Simulation summary

palladium platinum bismuth oxide PdPtBi₂O₈ (P2/m), on the lattice of NiPtBi2O8 | PBEsol+DMFT | largest persistent d-electron local moment in the paramagnet: 0.352 μ_B | largest equal-time local magnetic moment of any d shell: 1.151 μ_B | quasiparticle mass enhancement 1/Z: 1.319
scandium nickel cobalt germanide ScNiCoGe (F-43m), at 15 GPa | MS-B86bl | volume per atom: 12 Å³/atom